Computed values

beta-trisilicon tetranitride, Pt_{Si}, charge -2, atom: Pt with 4 N at 1.92 to 2.34 Å and 1 Si at 2.42 Å, part of the defect by PBEsol ΔSCF on r2SCAN geometries (remark: such values missed their lab check, which had only other elements; the ground state's spin is unsure; less sure, as charge may have moved towards the hole) → core-level Pt 4f binding-energy shift (relative to Pt on Si's site at charge 0) -2.86 eV